DFT results

Formula  Symmetry  Case  Functional  Remark  Result
monoclinic hafnium oxide  P2_1/c  defect pair of a W dopant on a Hf site and a missing O atom, charge 0, spin 1, on the O site with 4 Hf at a mean 2.20 Å, about C1 symmetry, nucleus: Hf with 6 O at 2.06 to 2.19 Å, 3.32 Å from the atom with the most spin  HSE06  -  local spin population from Voronoi analysis -0.009 electrons; PAW-sphere s spin population of the atom -0.001 electrons; spin-up minus spin-down p occupation in the atom's PAW sphere -0.001 electrons; Nd↑ − Nd↓ in the atom's PAW sphere 0.003 electrons
3C-SiC  F-43m  Au on Si's site, 3C polytype, charge 0, spin 3/2, about Td symmetry, nucleus: Au with 4 C at 2.12 to 2.13 Å, part of the defect and with the most spin  HSE06  -  local spin population from Voronoi analysis 0.589 electrons; PAW-sphere s spin population of the atom -0.021 electrons; spin-up minus spin-down p occupation in the atom's PAW sphere 0.250 electrons; Nd↑ − Nd↓ in the atom's PAW sphere 0.316 electrons
silicon-I  -  defect pair of an As substitutional and a Se substitutional, charge 0, spin 1/2, about C3v symmetry, nucleus: Si with 4 Si at 2.36 Å, 3.68 Å from the atom with the most spin, mean of 6 alike  DD-PBE0 on HSE06 geometries  probably depends on the cell's size  local spin population from Voronoi analysis 0.013 electrons